formula  symmetry  case  functional  remark  result
Au<sub>6</sub>In  R-3  gold-197 Mössbauer spectra  DFT (r2SCAN)  -  electric quadrupole splitting at the gold nucleus -0.70 mm/s; V<sub>zz</sub> at the Au nucleus -5.88 ×10²¹ V/m²; (V<sub>xx</sub> − V<sub>yy</sub>)/V<sub>zz</sub> at the Au site 0.86
33R-silicon carbide  -  hole transport  r2SCAN + SOC  -  absolute Seebeck coefficient S(T = 900 K) at doping level N = 1e+18 cm⁻³ 743 μV K⁻¹; absolute Seebeck coefficient S(T = 900 K) at doping level N = 1e+19 cm⁻³ 545 μV K⁻¹; absolute Seebeck coefficient S(T = 900 K) at doping level N = 1e+21 cm⁻³ 161 μV K⁻¹
SrMg<sub>2</sub>FeH<sub>8</sub>  P-3m1  hole transport  HSE06 + SOC  The holes are so heavy that they may hop rather than move in bands, which the calculation assumes  absolute Seebeck coefficient S(T = 600 K) at doping level N = 1e+18 cm⁻³ 889 μV K⁻¹; absolute Seebeck coefficient S(T = 600 K) at doping level N = 1e+19 cm⁻³ 690 μV K⁻¹; absolute Seebeck coefficient S(T = 600 K) at doping level N = 1e+20 cm⁻³ 492 μV K⁻¹; absolute Seebeck coefficient S(T = 600 K) at doping level N = 1e+21 cm⁻³ 294 μV K⁻¹
Cu<sub>2</sub>InGaSe<sub>4</sub>  I-42m  -  GW (G₀W₀@HSE06)  -  calculated energy band gap 1.1 eV
a-As<sub>15</sub>Te<sub>33</sub>Se<sub>26</sub>S<sub>26</sub>  -  -  r2SCAN+rVV10  -  ΔE<sub>f</sub> 0.050 eV atom⁻¹
h-yttrium indium oxide  -  In<sub>Y</sub>, Wyckoff 4b, x = 1/3, y = 2/3, z = 0.04, at the chemical potential limit most favourable to the defect  r2SCAN with HSE06 band edges  -  formation energy in the +2 charge state with the Fermi level at the valence band maximum -0.14 eV; formation energy in the +1 charge state with the Fermi level at the valence band maximum -0.03 eV; formation energy in the 0 charge state with the Fermi level at the valence band maximum 0.58 eV
PtCuAu  I4mm  -  DFT (r2SCAN)  -  V<sub>zz</sub> at the Pt nucleus 3.24 ×10²¹ V/m²; (V<sub>xx</sub> − V<sub>yy</sub>)/V<sub>zz</sub> at the Pt site 0.00
In8Sn  I4/mmm  -  DFT (r2SCAN)  -  hull distance 37 meV/atom
SrHgCdF<sub>6</sub>  P-31c  -  DFT (r2SCAN)  -  V<sub>zz</sub> at the Hg nucleus 10.3 ×10²¹ V/m²; (V<sub>xx</sub> − V<sub>yy</sub>)/V<sub>zz</sub> at the Hg site 0.00
Sc3Ga5O12  Ia-3d  at 300 K  DFT (r2SCAN)  -  ω at 50% κ<sub>ph</sub> accumulation (100 nm grains) 59 cm⁻¹; ω at 90% κ<sub>ph</sub> accumulation (100 nm grains) 231 cm⁻¹
La<sub>2</sub>AuGa  Amm2  gold-197 Mössbauer spectra  DFT (r2SCAN)  -  electric quadrupole splitting at the gold nucleus 3.17 mm/s; V<sub>zz</sub> at the Au nucleus 29.9 ×10²¹ V/m²; (V<sub>xx</sub> − V<sub>yy</sub>)/V<sub>zz</sub> at the Au site 0.05
VFe6Al  P4/mmm  -  r2SCAN + SOC  -  Al orbital moment for magnetization along the c axis -0.002 μB; Al orbital magnetic moment (spin quantization axis along a) -0.002 μB
Zn<sub>5</sub>Te<sub>4</sub>S  Imm2  -  r2SCAN+rVV10  -  per-axis rms displacement of Zn atoms from equilibrium at 298 K 0.120 angstrom; per-axis rms displacement of Te atoms from equilibrium at 298 K 0.103 angstrom; per-axis rms displacement of S atoms from equilibrium at 298 K 0.100 angstrom
Li2HfF6  P-31m  Al on Hf's site, in the growth that favours it most  r2SCAN with HSE06 band edges  further charges may be stable  formation energy in the 0 charge state with the Fermi level at the valence band maximum 0.63 eV; formation energy in the -1 charge state with the Fermi level at the valence band maximum 4.24 eV
Ca3PtGe3  C2/m  -  DFT (r2SCAN)  -  V<sub>zz</sub> at the Pt nucleus 23.1 ×10²¹ V/m²; (V<sub>xx</sub> − V<sub>yy</sub>)/V<sub>zz</sub> at the Pt site 0.17
Cd<sub>2</sub>SnSiAs<sub>4</sub>  I-42m  -  HSE06 + SOC  -  Seebeck coefficient α at room temperature without doping -130 μV K⁻¹; Seebeck coefficient α at 600 K without doping -106 μV K⁻¹; Seebeck coefficient α at 900 K without doping -98 μV K⁻¹
Y<sub>2</sub>NS  P6<sub>3</sub>/mmc  -  DFT (r2SCAN)  -  VLT (10 nm film) 55 %
RaMn(CO<sub>3</sub>)F<sub>2</sub>  P6<sub>3</sub>/m  -  r2SCAN + SOC  -  magnetocrystalline anisotropy K 0.059 MJ/m³; magnetic anisotropy energy (MAE) 0.040 meV per magnetic atom
Ti<sub>2</sub>In<sub>5</sub>  P4/mbm  Ti 2p core electrons, reference: titanium, in space group 194  DFT (r2SCAN)  -  core-level shift 0.15 eV; final-state screening contribution to the chemical shift -0.23 eV
HfRh<sub>3</sub>B  Pm-3m  hole transport  HSE06 + SOC  -  highest power factor normalised by the relaxation time at room temperature 32 ×10¹⁰ W/(m K² s); highest power factor normalised by the relaxation time at 600 K 58 ×10¹⁰ W/(m K² s); highest power factor normalised by the relaxation time at 900 K 84 ×10¹⁰ W/(m K² s)
Li2CN2  I4/mmm  V on Li's site, in the growth that favours it most  r2SCAN with HSE06 band edges  -  formation energy in the +3 charge state with the Fermi level at the valence band maximum 0.34 eV; formation energy in the +2 charge state with the Fermi level at the valence band maximum -0.31 eV
Na<sub>3</sub>B<sub>3</sub>O<sub>5</sub>(OH)<sub>2</sub>  Pnma  temp. 300 K  DFT (r2SCAN)  -  50% quantile of the κ<sub>L</sub>-weighted phonon frequency distribution 67 cm⁻¹
CaAuZn<sub>2</sub>Al  Imm2  gold-197 Mössbauer spectra  DFT (r2SCAN)  -  electric quadrupole splitting at the gold nucleus -1.12 mm/s; V<sub>zz</sub> at the Au nucleus -10.3 ×10²¹ V/m²; (V<sub>xx</sub> − V<sub>yy</sub>)/V<sub>zz</sub> at the Au site 0.36
TiNb<sub>6</sub>V  Cmmm  -  DFT (r2SCAN)  -  mean spins by Hirshfeld partitioning (V) 1.57 μB